DFT results

| formula | symmetry | system | theory | result |
|---|---|---|---|---|
| LiTlCl4 | C2/m | nanosheet, 3-layer stack | r2SCAN+D3(BJ) | cleavage energy 0.20 J/m2 |
| Ti2Ge | I4/mmm | - | r2SCAN | volume 16.2 Å³/atom |